First-principles data

[harmonic transition-state theory on optB88-vdW//rev-vdW-DF2] reaction SiHCH3* → SiCH3* + H* on Si-terminated ZrSi2(021) (axes c < a < b) (remark: the same calculation in rev-vdW-DF2 missed its lab check on barriers): log10 of the forward rate coefficient in s⁻¹ at 200 °C = 10.6, log10 of the forward rate coefficient in s⁻¹ at 300 °C = 11.1, log10 of the forward rate coefficient in s⁻¹ at 400 °C = 11.4, log10 of the reverse reaction rate per site in s⁻¹ at unit coverages and 300 °C = 7.3
[harmonic transition-state theory on r2SCAN+rVV10//rev-vdW-DF2] the reaction Mo((CH3)3CN)2(N(CH3)2)2* → Mo((CH3)3CN)(N(CH3)2)2* + (CH3)3CN* on Mo(110) precovered with 9.1 NH per nm², 1.75 nm² cell (remark: the same calculation in rev-vdW-DF2 missed its lab check on clean surfaces' barriers; it may split as it lands; the layer rearranges into a higher form than its reference, and a lower one may exist; may be too fast, as any rise to the separated fragments isn't counted): log10 of the forward rate coefficient in s⁻¹ at 200 °C = -4.6, log10 of the forward rate coefficient in s⁻¹ at 300 °C = -2.8, log10 of the forward rate coefficient in s⁻¹ at 400 °C = -1.5
[harmonic transition-state theory on optB88-vdW//rev-vdW-DF2] RhCl(CO)₂* + H* → Rh(CO)₂* + HCl* step on the (211) surface of Rh (remark: the same calculation in rev-vdW-DF2 missed its lab check on barriers; probably too high; no saddle, and the path may rise further; a reactant or product has no intact minimum): log10 of the forward reaction rate per site in s⁻¹ at unit coverages and 200 °C = -5.7, log10 of the forward reaction rate per site in s⁻¹ at unit coverages and 300 °C = -2.1, log10 of the forward reaction rate per site in s⁻¹ at unit coverages and 400 °C = 0.4
[harmonic transition-state theory on r2SCAN+rVV10//rev-vdW-DF2] reaction Mo(N(CH3)2)3(NH2)* → Mo(N(CH3)2)2(NH2)* + N(CH3)2* on Mo/N-terminated β-Mo2N(001) (remark: the same calculation in rev-vdW-DF2 missed its lab check on barriers; the barrier may be too low, as DFT didn't follow the whole path): log10 of the forward rate coefficient in s⁻¹ at 200 °C = 6.3, log10 of the forward rate coefficient in s⁻¹ at 300 °C = 7.2, log10 of the forward rate coefficient in s⁻¹ at 400 °C = 7.9, log10 of the reverse reaction rate per site in s⁻¹ at unit coverages and 300 °C = 4.8
[harmonic transition-state theory on r2SCAN+rVV10//rev-vdW-DF2] CH₃C(C)C(C)CH₂* + O* → CH₂C(C)C(C)CH₂* + OH* step on the (101̄5) surface of Ru (remark: the same calculation in rev-vdW-DF2 missed its lab check on barriers): log10 of the forward reaction rate per site in s⁻¹ at unit coverages and 200 °C = -1.1, log10 of the forward reaction rate per site in s⁻¹ at unit coverages and 300 °C = 1.3, log10 of the forward reaction rate per site in s⁻¹ at unit coverages and 400 °C = 3.0, log10 of the reverse reaction rate per site in s⁻¹ at unit coverages and 300 °C = 2.7
[harmonic transition-state theory on r2SCAN+rVV10//rev-vdW-DF2] reaction MoCl5* + SiH3* → MoCl4* + SiH3Cl* on Si-terminated hexagonal MoSi2(10-11) (remark: the same calculation in rev-vdW-DF2 missed its lab check on barriers; the surface itself rearranges; close to its periodic image, so may depend on the cell's size; only an estimate, as no saddle converged): log10 of the forward reaction rate per site in s⁻¹ at unit coverages and 200 °C = -1.8, log10 of the forward reaction rate per site in s⁻¹ at unit coverages and 300 °C = 0.8, log10 of the forward reaction rate per site in s⁻¹ at unit coverages and 400 °C = 2.6, log10 of the reverse reaction rate per site in s⁻¹ at unit coverages and 300 °C = 5.1
[harmonic transition-state theory on r2SCAN+rVV10//rev-vdW-DF2] iodine transfer to the surface (TiI₄* → TiI₃* + I*) on Si-terminated C54-TiSi₂(111) with an initial Cl adatom density of 10.3 nm⁻², slab cell with a surface area of 1.36 nm² (remark: the same calculation in rev-vdW-DF2 missed its lab check on clean surfaces' barriers; the surface itself rearranges; the layer rearranges into a lower form than its reference; it may split as it lands; the layer has a lower arrangement that the search missed; counts from the reactant's rearranged layer; the top may be too high, as its layer is in a higher form than the reactant's; may include a further rebuilding of the surface; may be too fast, as any rise to the separated fragments isn't counted): log10 of the forward rate coefficient in s⁻¹ at 200 °C = -3.7, log10 of the forward rate coefficient in s⁻¹ at 300 °C = -0.9, log10 of the forward rate coefficient in s⁻¹ at 400 °C = 1.0
[harmonic transition-state theory on optB88-vdW//rev-vdW-DF2] C–C scission step star-C4* → CCC* + C* on the Al-terminated (110) facet of Al₃Ti, star-C4: three bare carbon atoms around a fourth (remark: the same calculation in rev-vdW-DF2 missed its lab check on barriers): log10 of the forward rate coefficient in s⁻¹ at 200 °C = 3.6, log10 of the forward rate coefficient in s⁻¹ at 300 °C = 5.3, log10 of the forward rate coefficient in s⁻¹ at 400 °C = 6.6, log10 of the reverse reaction rate per site in s⁻¹ at unit coverages and 300 °C = -4.0
[harmonic transition-state theory on rev-vdW-DF2] formation of Ir* and C₂H₄* from Ir(C₂H₄)* on Ir(111) precovered with 9.7 × 10¹⁴ Zn atoms/cm², slab cell with a surface area of 1.03 nm² (remark: this method missed its lab check on clean surfaces' barriers; the surface itself rearranges; only an estimate, as no saddle converged): log10 of the forward rate coefficient in s⁻¹ at 200 °C = -4.6, log10 of the forward rate coefficient in s⁻¹ at 300 °C = -1.5, log10 of the forward rate coefficient in s⁻¹ at 400 °C = 0.6, log10 of the reverse reaction rate per site in s⁻¹ at unit coverages and 300 °C = 7.5
[harmonic transition-state theory on r2SCAN+rVV10//rev-vdW-DF2] the reaction Al(C2H5)2F* → Al(C2H5)F* + C2H5* on Al/Co-terminated CoAl(110) (remark: the same calculation in rev-vdW-DF2 missed its lab check on barriers; the slab's lower magnetic state isn't used): log10 of the forward rate coefficient in s⁻¹ at 200 °C = 12.6, log10 of the forward rate coefficient in s⁻¹ at 300 °C = 12.6, log10 of the forward rate coefficient in s⁻¹ at 400 °C = 12.6, log10 of the reverse reaction rate per site in s⁻¹ at unit coverages and 300 °C = 7.9, log10 of the reactive sticking probability at 300 °C = 0.0
[harmonic transition-state theory on rev-vdW-DF2] conversion of the ring species cyclo[CH(SiI₂)CHCHCHCH]* to cyclo[CH(SiI)CHCHCHCH]* with release of I* onto Ni/Si-terminated NiSi(111) (remark: this method missed its lab check on barriers): log10 of the forward rate coefficient in s⁻¹ at 200 °C = 12.3, log10 of the forward rate coefficient in s⁻¹ at 300 °C = 12.6, log10 of the forward rate coefficient in s⁻¹ at 400 °C = 12.8, log10 of the reverse reaction rate per site in s⁻¹ at unit coverages and 300 °C = 9.3
[harmonic transition-state theory on rev-vdW-DF2] the reaction SiHBr3* → SiBr3* + H* on Si-terminated Mo3Si(110) (remark: this method missed its lab check on barriers; the barrier may be too low, as DFT didn't follow the whole path; it probably has a faster way to split): log10 of the forward rate coefficient in s⁻¹ at 200 °C = 9.7, log10 of the forward rate coefficient in s⁻¹ at 300 °C = 10.2, log10 of the forward rate coefficient in s⁻¹ at 400 °C = 10.6, log10 of the reverse reaction rate per site in s⁻¹ at unit coverages and 300 °C = -0.2, log10 of the reactive sticking probability at 300 °C = -1.6
[harmonic transition-state theory on RPBE//rev-vdW-DF2] W(CH₃)F₅* + H* → WF₅* + CH₄* step on the (110) surface of W (remark: only an estimate, as no saddle converged): log10 of the forward reaction rate per site in s⁻¹ at unit coverages and 200 °C = 13.0, log10 of the forward reaction rate per site in s⁻¹ at unit coverages and 300 °C = 13.1, log10 of the forward reaction rate per site in s⁻¹ at unit coverages and 400 °C = 13.1, log10 of the reverse reaction rate per site in s⁻¹ at unit coverages and 300 °C = -0.2
[harmonic transition-state theory on optB88-vdW//rev-vdW-DF2] dissociation of SiIOC(CH₃)(CHC(CH₃)(O))* into acac* and SiI* on Si-terminated NiSi₂(111), acac: acetylacetonate (remark: the same calculation in rev-vdW-DF2 missed its lab check on barriers): log10 of the forward rate coefficient in s⁻¹ at 200 °C = 1.5, log10 of the forward rate coefficient in s⁻¹ at 300 °C = 3.7, log10 of the forward rate coefficient in s⁻¹ at 400 °C = 5.3, log10 of the reverse reaction rate per site in s⁻¹ at unit coverages and 300 °C = 6.9
[harmonic transition-state theory on r2SCAN+rVV10//rev-vdW-DF2] bond-breaking step that turns adsorbed Al(CH₃)₃Cl into adsorbed Al(CH₃)₃ plus chlorine adatom on Al/Ni-terminated NiAl(110) (remark: the same calculation in rev-vdW-DF2 missed its lab check on barriers; only an estimate, as no saddle converged): log10 of the forward rate coefficient in s⁻¹ at 200 °C = 11.3, log10 of the forward rate coefficient in s⁻¹ at 300 °C = 11.8, log10 of the forward rate coefficient in s⁻¹ at 400 °C = 12.1, log10 of the reverse reaction rate per site in s⁻¹ at unit coverages and 300 °C = 8.3
[harmonic transition-state theory on rev-vdW-DF2] the reaction Ti(CH3NCH2)(N(CH3)2)Cl2* → Ti(N(CH3)2)Cl2* + CH3NCH2* on N/Ti-terminated TiN(100) (remark: this method missed its lab check on barriers): log10 of the forward rate coefficient in s⁻¹ at 200 °C = 1.7, log10 of the forward rate coefficient in s⁻¹ at 300 °C = 3.9, log10 of the forward rate coefficient in s⁻¹ at 400 °C = 5.3, log10 of the reverse reaction rate per site in s⁻¹ at unit coverages and 300 °C = 11.4